DFT results

formula & case & method & remark & result \\
\hline
O vacancy near the interface of SiO2 on Si0.75Ge0.25(110) strained to Si & 3.4 Å into the amorphous SiO2 from interface 2, at a site bonded to 2 Si & r²SCAN & one site in one model; one charge is only metastable; the carrier is trapped on other atoms nearby; its rebonding leaves an atom further out short of a bond; the same calculation in HSE06 missed its lab check & +2/+1 CTL relative to the Si0.75Ge0.25 VBM -0.02 eV; +1/0 CTL relative to the Si0.75Ge0.25 VBM -1.23 eV \\
Hf on Si's site near the interface of pseudomorphic Si0.75Ge0.25 on Si(001) & 2.0 Å into the Si from interface 1, at a site bonded to 4 Si & HISS & one site in one model; one charge is only metastable; includes a wider rearrangement of the stack & +2/0 CTL relative to the Si0.75Ge0.25 VBM -0.31 eV \\
near-interface germanium interstitial in HfO2/SiO2/strained Si0.75Ge0.25(001) (lattice-matched in plane to Si) & 1.4 Å into the amorphous SiO2 from interface 4, the lower (001) face of Si0.75Ge0.25 against SiO2, bonded to 3 O at charge +2, bonded to 1 H + 1 O + 2 Si at charge 0 & r²SCAN & one site in one model; one charge is only metastable; the defect moves or rebonds away from this site; not converged with the cell's size; its depth differs with its charge; the same calculation in HSE06 missed its lab check & +1/0 CTL relative to the Si0.75Ge0.25 VBM -2.15 eV \\